DFT results

PBEsol gives wurtzite magnesium telluride (space group P63mc) (remark: without LO-TO splitting) an ω_max(Γ) of 261 1/cm.